Calculated properties

## Gd2S3-type yttrium(III) oxide, +1.6% biaxial strain in the (001) plane, other dimensions held
r²SCAN results
remark: doubtful
hole effective mass (harmonic mean over directions): 1.376 m_e

## NiZnCl<sub>6</sub> (R-3)
r²SCAN results
hole effective mass (harmonic mean over directions): 1.277 m_e

## AuNCO (Cmcm), at 8 GPa
M06-SX results
remark: doubtful
hole effective mass (harmonic mean over directions): 0.471 m_e

## PbMg<sub>2</sub>Se<sub>2</sub>Te (Immm), +1.5% uniaxial strain along [001]
GLLB-SC results
hole effective mass (harmonic mean over directions): 0.161 m_e

## SrCa<sub>2</sub>WN<sub>4</sub> (Pmn2<sub>1</sub>)
GGA-PBEsol results
remark: doubtful
hole effective mass (harmonic mean over directions): 1.691 m_e

## Al<sub>7</sub>PSb<sub>6</sub> (I-4m2)
mBEEF results
hole effective mass (harmonic mean over directions): 0.236 m_e

## C<sub>12</sub>H<sub>4</sub>F<sub>4</sub>Cl<sub>2</sub>Se<sub>2</sub> (P-1), -1.5% uniaxial strain along [010]
r2SCAN+D3(BJ) results
remark: doubtful
hole effective mass (harmonic mean over directions): 1.035 m_e

## C6F4I2 (P21/c), -1% biaxial strain in the (001) plane
r2SCAN+rVV10+SOC results
hole effective mass (harmonic mean over directions): 1.881 m_e

## KYbBr<sub>3</sub> (Pm-3m), +1.5% biaxial strain in the (111) plane
GAM results
remark: doubtful
hole effective mass (harmonic mean over directions): 1.497 m_e

## Li<sub>8</sub>SnGeO<sub>8</sub> (Amm2), +4.5% shear strain between [010] and [001]
PBEsol+D3(BJ) results
hole effective mass (harmonic mean over directions): 1.530 m_e

## WTeO6 (Cmmm)
GGA-PBEsol results
remark: doubtful
hole effective mass (harmonic mean over directions): 1.679 m_e

## Pb<sub>3</sub>ZrTiSnO<sub>9</sub> (Cm), -1.5% biaxial strain in the (010) plane
mBJ results
hole effective mass (harmonic mean over directions): 0.789 m_e